{"formula": "ZnGa4As4S", "sg": "R3m", "case": "(11-20) face, 6.0 Å thick film", "xc": "r2SCAN+D3(BJ)-ATM", "E_vac − E_VBM [eV]": 5.35}
{"formula": "Ti2NiB2", "sg": "P4/mbm", "case": "aluminum incorporated on the nickel sublattice, 1 in every 8 substituted", "xc": "hybrid DFT (HSE06)", "substitution energy E_sub [eV]": 0.12}
{"formula": "Cs2NaGaF6", "sg": "R-3m", "case": "Sr substituting for Cs (19-fold site), 1 in 8", "xc": "r2SCAN+D4", "remark": "doubtful: differences from other cells or methods may come from unequal k-meshes, smearings or other settings", "maximum local spin moment [Bohr magnetons]": 0.225}
{"formula": "InAlAsSb", "sg": "P3m1", "xc": "DFT-PBEsol", "bulk modulus B [GPa]": 54}